DFT results

bare MgO(100) surface, surface Mg atom (bonded to 4 O, and to 2 F of the adsorbate; 0.2 Å above the adsorbate-free surface's top heavy atom) beside reacted F2 (split into 2 × F (on Mg)), surface coverage 0.71 nm⁻² / HSE06 ΔSCF on r²SCAN+rVV10 geometries (remark: its lab check passed, but had no case like this; its calibration, in a metal, may not carry over; other products may be lower) / Mg 2p3/2 BE (vs. E_vac of the adsorbate-free surface, one-point calibration to experiment): 54.20 eV